DFT results

## Sn2ZnO3 [Pmn21], sheet, 2 layers
rVV10 results
electron effective mass: 0.55 electron masses

## TiSiC2 [Pmc21]
SCAN results
electron effective mass: 0.97 electron masses

## Cu₂InAlTe₄ [I4̄]
DFT (PBEsol) results
electron effective mass: 0.06 electron masses

## RbNbI4Cl2 [P-1]
DFT (PBEsol) results
remark: doubtful
electron effective mass: 0.93 electron masses

## Al₅Ga₃P₄As₄ [Cm]
DFT (PBEsol) results
electron effective mass: 0.22 electron masses

## SrGe2I6 [C2/m]
r²SCAN+rVV10 results
electron effective mass: 0.47 electron masses

## Mg₂Cd₂STe₃ [Cm]
HISS results
electron effective mass: 0.19 electron masses

## Sb₂SSe₂ [R3m], isolated sheet, 2-layer
r²SCAN+D3(BJ) results
electron effective mass: 0.14 electron masses

## AlS [C2/m]
r²SCAN+D3(BJ) results
remark: doubtful
electron effective mass: 0.48 electron masses

## WMoS₃Se [C2/m], isolated sheet, 1L
HSE06+D3(BJ) results
electron effective mass: 0.36 electron masses

## Sc₃InCr₂O₁₂ [Amm2]
LDA+U results
electron effective mass: 1.41 electron masses

## CrAlF₆ [R3̄]
DFT (PBEsol) results
electron effective mass: 3.31 electron masses

## FrAgSnCl₄F₂ [C2]
r2SCAN meta-GGA results
electron effective mass: 0.72 electron masses

## BaLaAgS3 [P21/m]
DFT (PBEsol) results
electron effective mass: 0.67 electron masses

## Ge₆SnSe₈ [R3̄]
SOGGA results
electron effective mass: 0.75 electron masses

## Sc₆AlN₇ [C2/m]
mBEEF results
remark: doubtful
electron effective mass: 0.30 electron masses